When HF adsorbed on bare tetragonal W2N(001), of the β-Mo2N type (coverage 0.68 per nm², intact) is calculated with r2SCAN+rVV10 (remark: the surface is metastable, as it has a lower form; at best metastable, as a reacted form is lower in r2SCAN+rVV10), the deformation energy of the surface is 0.04 eV, the deformation energy of the adsorbate is 0.06 eV, the interaction energy of the deformed adsorbate and surface is -0.72 eV, the nonlocal dispersion term of the adsorption energy is -0.12 eV, the zero-point energy change on adsorption is 0.02 eV and the highest harmonic wavenumber of the adsorbate is 3054 cm-1.
When gaseous As2 (name: diarsenic) is calculated with PBE0-D3(BJ)//ωB97X-D3(BJ) (remark: not checked against measurements), the vertical electron affinity is 0.81 eV, the adiabatic electron affinity is 0.97 eV and the anion vertical detachment energy is 1.03 eV.
When the band of the bend of NH bonded to Hf and Si (one mode per cell) at the reacting site after the step N-H* + Hf(NEtMe)4 → N-Hf(NEtMe)3* + HNEtMe on β-Si3N4(0001) with 6.0 NH2 and 6.0 NH per nm² (1.5 nm² cell) is calculated with GGA-PBEsol (remark: such values missed their lab check in r2SCAN+rVV10; the product may have lower forms), the harmonic wavenumber is 945 cm-1.
When gaseous Se(OH)(OiPr) (name: hydroxo(isopropoxo)selenium) is calculated with B2GP-PLYP-D3(BJ)//ωB97X-D3(BJ) (remark: not checked against measurements; the ion is at best metastable), the adiabatic ionization energy is 8.14 eV.
We ran optB88-vdW//rev-vdW-DF2 on the surface species SiH<sub>2</sub>N(C(CH<sub>3</sub>)(NCH<sub>3</sub>))(CH<sub>3</sub>) on Si-terminated CoSi<sub>2</sub>(111) (remark: the same calculation in rev-vdW-DF2 missed its lab check) and found that its formation energy (against CH4(g), NH3(g), SiH4(g) and H2(g)) is 1.90 eV.
We ran GGA-PBEsol on a magnesium dopant on a silicon site in MoSi<sub>2</sub> (I4/mmm) (remark: not checked against measurements) and found that its formation energy relative to that of Mg's most stable site (extreme Mo-rich limit, where a native defect costs no energy) is 0.00 eV, its formation energy relative to that of Mg's most stable site (extreme Si-rich limit, where a native defect costs no energy) is 2.91 eV and its formation energy relative to that of Mg's most stable site (chemical potentials midway between their two extremes) is 0.00 eV.
We ran r²SCAN on the coherent twin boundary on (111) in BN (F-43m) (rotation twin, n = 10×10²⁰ cm⁻³) (remark: not checked against measurements) and found that its fault energy is 137 mJ/m².
When the gas-phase abstraction reaction of H atoms with MoO<sub>2</sub>I<sub>2</sub> to give MoO<sub>2</sub>I and HI is calculated with CCSD(T)//ωB97X-D3(BJ) (remark: the same calculation in ωB97M-V missed its lab check on transition metals' reaction enthalpies), the reaction enthalpy at 298 K is -13.2 kJ/mol.